Within r2SCAN, scandium at the Σ3 (111)[1-10] symmetric tilt grain boundary in fcc copper (preferred segregation site, areal solute density 1/0.66 nm⁻²) is found to have a nearest Cu neighbor distance of the Sc solute of 2.60 Å, an atoms-in-molecules (AIM) charge of the Sc solute atom of 1.51 e and a V_Voronoi of the Sc solute of 12.6 Å³.